Simulation summary

Calculations on a free-standing 1.12 nm thick (110) film of W (Im-3m) (5 atomic layers, with 7 O atoms/nm² adsorbed in an ordered layer on the top face) with r2SCAN (remark: not checked against measurements) yield an adsorption energy per O atom relative to ½ O2 (negative = bound, no ZPE) of -4.32 eV.